Within r2SCAN-D4//ωB97X-D3(BJ), the gas-phase dissociative electron attachment e⁻ + Hf(iPr)(OMe)3 → Hf(iPr)(OMe)2⁻ + OCH3 (remark: not checked against measurements) is found to have a thermodynamic threshold energy at 0 K of 4.91 eV.

the gas-phase dissociative electron attachment e⁻ + MgHEt → MgH + C2H5⁻ was studied in r2SCAN-D4//ωB97X-D3(BJ) (remark: not checked against measurements), where its thermodynamic threshold energy at 0 K equals 2.53 eV.